kyanite (Al2SiO5) (P-1), Al vacancy, site 2i at 0.04 0.32 0.3 by r2SCAN with HSE06 band edges (remark: further charges may be stable) → zero-phonon transition energy for electron capture by the q = -2 defect 3.95 eV, Franck-Condon shift dFC for capture of an electron by a center of charge -2 1.47 eV, avg. phonon energy (e⁻ capture at q = -2) 78 meV, lower bound on the Huang–Rhys factor S for electron capture in charge state -2 18.8, classical activation energy for non-radiative electron capture by a centre of charge -2 1.04 eV, free-to-bound emission peak (radiative electron capture, initial q = -2) 2.48 eV
MgNb2O6 (Pbcn), Mg on Nb's site by HSE → 0–0 transition energy for hole capture starting from charge state -3 2.69 eV, structural relaxation energy after a defect of charge -3 captures a hole 2.07 eV, mean energy of the phonons coupled to hole capture by a centre of charge -3 35 meV, lower bound on the Huang–Rhys factor S for hole capture in charge state -3 59.4, classical NMP hole-capture barrier (initial charge state -3) 0.05 eV